Computed values

CaGeBr6 in Fm-3m by MS2 → CBM effective mass 0.29 mₑ
SnGaBO4 in Pnma, no. 62 by revTPSS → CBM effective mass 0.69 mₑ
Li2CaPbCl6 in R3, no. 146 by r2SCAN → CBM effective mass 1.10 mₑ
TiNBr in R-3m, +1.5% biaxial strain in the (0001) plane, other dimensions held by TASK (remark: doubtful: the differences between the cells may be largely numerical noise or rounding) → CBM effective mass 1.27 mₑ